Simulation summary

## 4H-SiC (P6₃mc), started as P63mc
PET-MAD-S 1.6 (machine-learned potential) results
energy relative to the R3m structure: 2.39 meV/atom